Simulation summary

Ti₂Zr₄B₃C (C2, No. 5) was studied in HSE06 hybrid DFT, where its formation energy equals -0.53 eV atom⁻¹.

Within r2SCAN meta-GGA, ordered YScSe₁.₅S₀.₅ (Pm, No. 6) is found to have an a-axis length of 6.675 Å, a lattice constant b of 3.839 Å, a c lattice constant of 7.094 Å, a crystallographic density Dx of 5.165 g/cm3, a mean nearest-neighbor separation of 2.680 Å and a lattice parameter β (conventional cell) of 108.4 degrees.

CdMgS2 (P4/mmm) was studied in WC, where its mean atomic volume equals 19.0 Å3/atom.

Within PET-OMAD-S+D3(BJ) (machine-learned potential), InGeSbS (P3m1, No. 156) is found to have a mean atomic volume of 25.7 Å3/atom.